First-principles data

We ran HSE06 on Y₃ZnCd₂In₆ [C2/m, no. 12] and found that its heat of formation is -0.48 eV/atom.
We ran RPA@r2SCAN on Sc2Ge [P-3m1] and found that its heat of formation is -0.26 eV/atom.
When NaTiFeBiO₆ [R3, no. 146] is calculated with PBEsol (remark: doubtful), the heat of formation is -1.89 eV/atom.
When Ta3Mo5 [P4mm] is calculated with HSE06 (remark: doubtful: it includes the strain energy of another functional's geometry), the heat of formation is -0.15 eV/atom.
We ran LDA on Sc4Zn3Si [R-3m] (remark: doubtful: it includes the strain energy of another functional's geometry) and found that its heat of formation is -0.50 eV/atom.
When Hf₂Mo [Cmcm, no. 63] is calculated with HSE06, the heat of formation is 0.05 eV/atom.
When Mg3HfZr2Ir3In3 [Imm2] is calculated with PBEsol, the heat of formation is -0.48 eV/atom.
When InB3Sb2As2 [Amm2] is calculated with r2SCAN, the heat of formation is 0.36 eV/atom.
We ran PET-OMat-S (machine-learned potential) on Zr₃Zn [Pm3̄m, no. 221] and found that its heat of formation is -0.13 eV/atom.
When Mg₂NbN₃ [Cmcm, no. 63] is calculated with PBEsol, the heat of formation is -1.09 eV/atom.
When MoVB₄ [P6/mmm, no. 191] is calculated with HSE06 (remark: doubtful: it includes the strain energy of another functional's geometry), the heat of formation is -0.54 eV/atom.
When ordered MgPb₂S₁.₅Se₁.₅ [Cm, no. 8] is calculated with PBEsol, the heat of formation is -0.77 eV/atom.
When ordered Mg₀.₂₅Cd₀.₂₅Zn₀.₅Te [Amm2, no. 38] is calculated with PBEsol, the heat of formation is -0.44 eV/atom.
We ran BEEF-vdW on Ca₃AuSn₂ [P4/mmm, no. 123] and found that its heat of formation is -0.67 eV/atom.
When Sc₃CuGa₅ [P6̄2m, no. 189] is calculated with LDA, the heat of formation is -0.64 eV/atom.
When Ti₄AlC₂S [P6̄m2, no. 187] is calculated with r2SCAN-L, the heat of formation is -1.08 eV/atom.
We ran PET-MAD-S 1.6 (machine-learned potential) on FrPbF3 [R3c] (remark: doubtful) and found that its heat of formation is -2.74 eV/atom.
We ran r2SCAN on Sn8S3Se4Te [R3m] and found that its heat of formation is -0.39 eV/atom.
When As₃P [P1̄, no. 2] is calculated with r2SCAN+D3(BJ), the heat of formation is 0.02 eV/atom.
We ran PBEsol on Cs2CdZrO4 [I-4] and found that its heat of formation is -2.09 eV/atom.
When SrRuGe₃ [I4mm, no. 107] is calculated with r2SCAN, the heat of formation is -0.42 eV/atom.
When Li₂B [R3̄m, no. 166] is calculated with r2SCAN, the heat of formation is -0.12 eV/atom.
We ran PBEsol on SrSnSeO6 [P312] and found that its heat of formation is -1.64 eV/atom.
We ran RPA@r2SCAN on In₃AuO₆ [P1̄, no. 2] and found that its heat of formation is -1.39 eV/atom.
We ran HSE06 on Au₅Ag [P6̄2m, no. 189] (remark: doubtful: it includes the strain energy of another functional's geometry) and found that its heat of formation is -0.02 eV/atom.
We ran r2SCAN on RbCdSbBr₂Cl₄ [C2, no. 5] and found that its heat of formation is -1.36 eV/atom.
We ran SevenNet-0 (machine-learned potential) on Ba₂Mg₃Al [R3̄m, no. 166] and found that its heat of formation is -0.12 eV/atom.
When InGa₄AlAs₆ [P3m1, no. 156] is calculated with LDA, the heat of formation is -0.31 eV/atom.
When Ag₃AsS₄ [Pmn2₁, no. 31] is calculated with LDA (remark: doubtful: it includes the strain energy of another functional's geometry), the heat of formation is -0.11 eV/atom.
When CaIr2Al3 [P4/mmm] is calculated with rev-vdW-DF2, the heat of formation is -0.62 eV/atom.
We ran rSCAN on SrZrO₂S [P4mm, no. 99] and found that its heat of formation is -3.17 eV/atom.
When Ca2CoPt3 [C2/m] is calculated with TM, the heat of formation is -0.63 eV/atom.